Ga2InTeSSe (space group Cm) was studied in DFT (LDA), where its effective mass of electrons equals 0.22 m_0. Within DFT-PBEsol, NaBiSn2O6 (sodium bismuth tin oxide) (space group Imm2) is found to have an effective mass of electrons of 0.92 m_0.